compound & symmetry & case & method & theoretical energy gap [eV] \\
\hline
monoclinic MgPd3P & P21/m & (010) facet, film 5.9 angstroms in thickness & PBEsol & 0.00 \\
Hf2TaNbGe2 & Immm & - & r2SCAN & 0.00 \\